Within r²SCAN+rVV10, the Ta-ended TaN(0001) (tungsten carbide structure)–Ni(111) interface is found to have an ideal work of separation (W_sep) of 5.78 J/m², a work of adhesion (capped at twice the metal surface energy) of 4.94 J/m², a contact angle of 0 degrees and a metal–substrate distance of 2.15 angstrom.
Within r²SCAN+rVV10, the C-ended WC(0001) (tungsten carbide structure)–CoAl(110) interface is found to have an ideal work of separation (W_sep) of 5.83 J/m², a work of adhesion (capped at twice the metal surface energy) of 5.35 J/m², a contact angle of 0 degrees and a metal–substrate distance of 1.35 angstrom.
Within r²SCAN+rVV10, Pm-3m FeNi3(110) on Fm-3m Cu(110), fit 3 is found to have a separation work of 4.80 J/m², a minimum distance across the interface d_min of 2.46 angstrom and a V_CPD of -0.219 eV.
RuSb2(101) covered by TiN(100) was studied in r²SCAN+rVV10 (remark: this method failed a lab check: work of separation), where its separation work equals 1.41 J/m².
Fe(100) covered by V(100), lattice match 2 was studied in r²SCAN+rVV10, where its separation work equals 6.15 J/m² and its minimum distance across the interface d_min equals 2.46 angstrom.
P2/c ScTaO4(010) on R-3m Bi2Se3(0001) was studied in r²SCAN+rVV10, where its separation work equals 0.318 J/m², its minimum distance across the interface d_min equals 3.00 angstrom and its interface dipole equals 0.196 eV.
Within r²SCAN+rVV10, Au(111) covered by PrPt2(110) is found to have a separation work of 2.65 J/m², a minimum distance across the interface d_min of 2.59 angstrom and a V_CPD of -1.96 eV.
I-42d ZnSnP2(110) on Cmcm InBr(110) was studied in r²SCAN+rVV10, where its separation work equals 0.693 J/m², its minimum distance across the interface d_min equals 2.54 angstrom and its interface dipole equals 1.12 eV.
Within r²SCAN+rVV10, CuInO2(01-12) covered by Ni3Sn4(20-1) (remark: this method failed a lab check: work of separation) is found to have a separation work of 1.12 J/m².
Within r²SCAN+rVV10, NdMg2(100) covered by hexagonal Co(0001) is found to have a separation work of 2.75 J/m², a minimum distance across the interface d_min of 2.50 angstrom and a V_CPD of 2.12 eV.
Cu2O(110) covered by KN3(001) was studied in r²SCAN+rVV10, where its separation work equals 0.448 J/m², its minimum distance across the interface d_min equals 1.86 angstrom and its interface dipole equals -1.16 eV.
P3121 Te(10-10) on Fm-3m Ar(100) was studied in r²SCAN+rVV10, where its separation work equals 0.119 J/m², its minimum distance across the interface d_min equals 3.91 angstrom and its interface dipole equals 0.0525 eV.
Within r²SCAN+rVV10, InGaP2(100) [zincblende (110)] covered by Sr2Ta2O7(010) is found to have a separation work of 0.902 J/m², a minimum distance across the interface d_min of 2.32 angstrom and an interface dipole of -1.26 eV.
Within r²SCAN+rVV10, Ca3BN3(110) covered by HfO2(010) [Pbca] is found to have a separation work of 1.76 J/m², a minimum distance across the interface d_min of 2.05 angstrom and an interface dipole of 3.12 eV.
BiGaO3(001) covered by MoP(0001), lattice match 2 was studied in r²SCAN+rVV10 (remark: this method failed a lab check: work of separation), where its separation work equals 2.11 J/m².
Within r²SCAN+rVV10, LiNbO2(0001) covered by InGaO3(0001) is found to have a separation work of 1.13 J/m², a minimum distance across the interface d_min of 1.87 angstrom and an interface dipole of 1.90 eV.
Within r²SCAN+rVV10, Cu3Ge(100) covered by Cu3Al(100), lattice match 2 is found to have a separation work of 3.12 J/m², a minimum distance across the interface d_min of 2.53 angstrom and a V_CPD of -0.00609 eV.
Within r²SCAN+rVV10, YPO4(100) covered by PaN(111) (remark: this method failed a lab check: work of separation) is found to have a separation work of 1.32 J/m².
ZrTe5(010) covered by TaAs(101) was studied in r²SCAN+rVV10, where its separation work equals 0.862 J/m², its minimum distance across the interface d_min equals 2.58 angstrom and its V_CPD equals 0.136 eV.
BaSiN2(010) covered by Pt2B(0001) was studied in r²SCAN+rVV10 (remark: this method failed a lab check: work of separation), where its separation work equals 0.989 J/m².
Within r²SCAN+rVV10, Si2CN4(100) covered by PtCoO2(0001) (remark: this method failed a lab check: work of separation) is found to have a separation work of 3.06 J/m².
Within r²SCAN+rVV10, PaIr3(111) covered by In(101) is found to have a separation work of 2.75 J/m², a minimum distance across the interface d_min of 2.76 angstrom and a V_CPD of -0.506 eV.
Within r²SCAN+rVV10, Mo3Si(110) covered by ZrRh3(110) is found to have a separation work of 5.65 J/m², a minimum distance across the interface d_min of 2.46 angstrom and a V_CPD of 0.567 eV.
Ba3As2O8(0001) covered by rhombohedral Al2O3(0001) was studied in r²SCAN+rVV10, where its separation work equals 1.48 J/m², its minimum distance across the interface d_min equals 1.85 angstrom and its interface dipole equals 2.72 eV.
TiO2(112) [I41/amd] covered by PtP2(110) was studied in r²SCAN+rVV10, where its separation work equals 0.614 J/m², its minimum distance across the interface d_min equals 1.63 angstrom and its interface dipole equals -0.286 eV.
Within r²SCAN+rVV10, cubic ZnS(110) covered by ScNiSb(110) is found to have a separation work of 1.13 J/m², a minimum distance across the interface d_min of 2.28 angstrom and an interface dipole of -0.549 eV.
Within r²SCAN+rVV10, Si(111) covered by CaIn2P2(0001) is found to have a separation work of 3.41 J/m², a minimum distance across the interface d_min of 2.58 angstrom and an interface dipole of -0.559 eV.
Within r²SCAN+rVV10, BaTe2(100) covered by Li2PdO2(001) is found to have a separation work of 0.440 J/m², a minimum distance across the interface d_min of 2.72 angstrom and an interface dipole of -1.41 eV.
SnO2(101) covered by InGaO3(0001), lattice match 2 was studied in r²SCAN+rVV10, where its separation work equals 1.94 J/m², its minimum distance across the interface d_min equals 1.77 angstrom and its interface dipole equals -0.146 eV.
SrSb2O6(10-12) covered by KPrO2(10-14) was studied in r²SCAN+rVV10, where its separation work equals 1.10 J/m², its minimum distance across the interface d_min equals 1.98 angstrom and its interface dipole equals -2.31 eV.
Within r²SCAN+rVV10, the TiTeS homobilayer (remark: this method failed a lab check: work of separation) is found to have an interfacial work of separation of 0.314 J/m².
Within r²SCAN+rVV10, rhombohedral InSe(0001) covered by cubic CdS(111)B, lattice match 2 is found to have a separation work of 0.416 J/m², a minimum distance across the interface d_min of 2.62 angstrom and an interface dipole of 0.334 eV.